DFT results

formula; system; functional; d_min(Sn-Sn) in the cluster [angstrom]; shortest interatomic distance to O in the surface [angstrom]; overall charge state of the cluster from Bader charge analysis [e]; Σm_Hirshfeld over the cluster atoms (spin only) [μB]; adhesion energy from a single-point free-cluster reference at the supported geometry (positive if bound) [eV]
Sn_n (n = 4) on O-precovered Mo(110) (½ ML O in threefold hollows, 2×1 periodicity); lowest-energy non-flat-lying structure; r2SCAN+rVV10; 2.86; 2.18; 1.02; 0.0; 5.88